Simulation summary

Formula, Space group, System, Theory, Result
monoclinic SrH2SnO2BrCl, Cm, -, DFT (PBEsol), frequency of the lowest Γ-point optical mode (negative values denote imaginary frequencies) 58.60 cm⁻¹; mean electronic dielectric constant ε∞ 4.104; n∞ (orientational average) 2.026
orthorhombic KLiCu2Br4, I222, "+1% [010] uniaxial strain, lateral dimensions fixed", HISS, frequency of the lowest Γ-point optical mode (negative values denote imaginary frequencies) 31.05 cm⁻¹
CrB3, R-3m, on the lattice of ReB3, r2SCAN meta-GGA, frequency of the lowest Γ-point optical mode (negative values denote imaginary frequencies) 175.2 cm⁻¹
orthorhombic BaSrCdAs2, Cmc21, ε_biax = -2% in the (001) plane, DFT (PBEsol), frequency of the lowest Γ-point optical mode (negative values denote imaginary frequencies) 61.66 cm⁻¹
SrAu2AlSn, Imm2, -, HSE06 hybrid DFT, frequency of the lowest Γ-point optical mode (negative values denote imaginary frequencies) 43.88 cm⁻¹
trigonal Bi2H2ClI3, P3m1, -, HSE06+D3, frequency of the lowest Γ-point optical mode (negative values denote imaginary frequencies) -147.3 cm⁻¹
orthorhombic Sn2Ge5C, Cmm2, -, GFN1-xTB (tight binding), frequency of the lowest Γ-point optical mode (negative values denote imaginary frequencies) 16.77 cm⁻¹
monoclinic NaLiZrSe3, C2/m, "under biaxial strain of +1.6% in the (001) plane, other dimensions fixed", r2SCAN meta-GGA, frequency of the lowest Γ-point optical mode (negative values denote imaginary frequencies) 52.64 cm⁻¹
monoclinic Na2LaScSeS3, Pm, ε_biax = +2% in the (010) plane, DFT (PBEsol), frequency of the lowest Γ-point optical mode (negative values denote imaginary frequencies) 58.50 cm⁻¹; mean electronic dielectric constant ε∞ 5.965; n∞ (orientational average) 2.442
trigonal In4P2NSb, P3m1, -, DFT-LDA, frequency of the lowest Γ-point optical mode (negative values denote imaginary frequencies) 29.68 cm⁻¹
chalcopyrite CuBSe2, -, ε_biax = +1% in the (001) plane, DFT (PBEsol), frequency of the lowest Γ-point optical mode (negative values denote imaginary frequencies) 73.12 cm⁻¹
monoclinic TaWSe3S, Pm, ε_biax = -1.5% in the (001) plane, r2SCAN+D3(BJ), frequency of the lowest Γ-point optical mode (negative values denote imaginary frequencies) 42.09 cm⁻¹
4H-germanium, -, -, GFN1-xTB (tight binding), frequency of the lowest Γ-point optical mode (negative values denote imaginary frequencies) 41.63 cm⁻¹
orthorhombic BiMoN3, Pmc21, -, HSE06 hybrid DFT, frequency of the lowest Γ-point optical mode (negative values denote imaginary frequencies) 41.69 cm⁻¹
trigonal Sn2ZrS3Se3, P3m1, at 2 GPa, rVV10, frequency of the lowest Γ-point optical mode (negative values denote imaginary frequencies) 25.24 cm⁻¹
monoclinic Mg2HfO4, C2/m, ε_biax = -0.75% in the (100) plane, r2SCAN meta-GGA, frequency of the lowest Γ-point optical mode (negative values denote imaginary frequencies) 147.4 cm⁻¹; mean electronic dielectric constant ε∞ 3.201; n∞ (orientational average) 1.789